Simulation summary

Task: estimate the PET-MAD-S 1.6 (machine-learned potential) result for Sb substituting for Sn in K2TaSnO6 (space group Fm-3m) (1 in 4).
Answer: substitution energy E_sub -1.32 eV

Task: estimate the HSE06+D3(BJ) result for Sb replacing As (SbAs) in orthorhombic AsInS3 (space group Pnma, No. 62) (1 of 8 replaced) (remark: doubtful: it includes the strain energy of another functional's geometry).
Answer: substitution energy E_sub -0.65 eV

Q: What does DFT-HSE06 give for Au replacing Pd (AuPd) (site 1 of 2) in D022 NbPd3 (1 of 27 replaced)?
A: The substitution energy E_sub is 0.58 eV.

Q: What does PET-OMat-S (machine-learned potential) give for Hg substituting for Zn (next to 12 Zn) in VZn7 (space group Fm-3m) (1 in 28)?
A: The substitution energy E_sub is 0.76 eV.

Q: What does N12 give for W replacing Mo (WMo) (next to 6 Se) in a sheet of Mo2NbSe4Te2 (1 of 6 replaced) (remark: doubtful: it includes the strain energy of another functional's geometry)?
A: The substitution energy E_sub is 0.47 eV.

Q: What does DFT-r2SCAN give for Al replacing Mg (AlMg) in tetragonal CaMg4Pd2 (space group P42/mnm, No. 136) (1 of 16 replaced)?
A: The substitution energy E_sub is -0.46 eV.

Q: What does rev-vdW-DF2 give for S replacing Br (SBr) in rhombohedral AcBrHI (space group R3m, No. 160) (1 of 7 replaced)?
A: The substitution energy E_sub is 2.64 eV.

Task: estimate the PET-MAD-S 1.6 (machine-learned potential) result for Zr replacing Sr (ZrSr) (9-fold site) in orthorhombic MgSr5Zn2 (space group Fmmm, No. 69) (1 of 20 replaced).
Answer: substitution energy E_sub 1.54 eV